First-principles data

Q: What does DFT-r2SCAN give for neutral nickel on the iron site (NiFe) in cubic FeCoNiAl (F-43m) (pure-element reservoirs, 32-atom supercell)?
A: The formation energy is 0.15 eV.

Q: What does DFT-r2SCAN give for Ti<sub>2</sub>TlC MAX phase?
A: The density of states within about 0.4 eV of the Fermi level is 0.349 states/eV per atom.

Q: What does DFT-PBEsol give for the (100) surface plane of tetragonal VRuNiGa (I-4m2) (7.6 Å thick layer)?
A: The surface energy is 2.58 J/m².

Q: What does MVS give for a substitutional antimony impurity at the selenium site (SbSe) (next to 2 Nb and 1 Rh) in monoclinic RhNbSe<sub>2</sub>Te<sub>2</sub> (Pm) (on 1 of 8 sublattice sites)?
A: The density of states within about 0.4 eV of the Fermi level is 0.249 states/eV per atom.